hydroxylated m-HfO₂(-111) slab with 2.3 singly coordinated and 2.3 bridge-bonded OH groups per nm² of surface, C atom (in C6H6N; bonded to H and 2 C; one of 5 alike) of the adsorbed product of the step OH* + aniline → NHPh* + H2O, adsorbate coverage of 0.76 per nm²
functional: r2SCAN on r2SCAN+rVV10 geometries
remark: the product may have lower forms
Bader atomic charge q(C) in the electronic ground state: -0.11 e
q_Bader(C) with the core hole (hole charge included): -1.25 e
number of electrons gained by the adsorbate on core-hole formation from Bader analysis, which overestimates the charge transfer: 0.17
difference between the highest and lowest initial-state C 1s shifts of like atoms: 0.40 eV

(101) face of alpha-cristobalite SiO₂ carrying 4.9 hydroxyls per square nanometre as single silanols, C atom (in C4H9Cl2HfO; bonded to O and 3 C) of the adsorbed product of the step O-HfCl3* + tBuOH → O-HfCl2(OtBu)* + HCl (earlier: HfCl4 binds at O-H and loses Cl as HCl), adsorbate coverage of 0.61 per nm²
functional: r2SCAN on r2SCAN+rVV10 geometries
remark: the product may have lower forms
Bader atomic charge q(C) in the electronic ground state: 0.48 e
q_Bader(C) with the core hole (hole charge included): -0.58 e
number of electrons gained by the adsorbate on core-hole formation from Bader analysis, which overestimates the charge transfer: 0.10

adsorbate-free Ru(0001), C atom (in C2H6N; bonded to 3 H and N; C-N 1.44 Å) of the adsorbed product of the step Ta(NMe2)5 → Ta(NMe2)4* + NMe2*, adsorbate coverage of 0.99 per nm²
functional: r2SCAN on r2SCAN+rVV10 geometries
remark: the product may have lower forms
Bader atomic charge q(C) in the electronic ground state: 0.37 e
q_Bader(C) with the core hole (hole charge included): -0.77 e
number of electrons gained by the adsorbate on core-hole formation from Bader analysis, which overestimates the charge transfer: 0.66

Mo(110)-(2×1) with 0.5 ML of O in threefold hollow sites, C atom (bonded to 3 H and N; one of 8 alike) of intact adsorbed Hf(NMe2)4, adsorbate coverage of 0.89 per nm²
functional: r2SCAN on r2SCAN+rVV10 geometries
remark: partly dissociated, with a bond stretched by over 18%; at best metastable, as a reacted form is lower; the hole is probably overscreened in this small cell; a charge-transfer final state, so the main line may lie higher
q_Bader(C) with the core hole (hole charge included): -0.79 e
number of electrons gained by the adsorbate on core-hole formation from Bader analysis, which overestimates the charge transfer: 0.54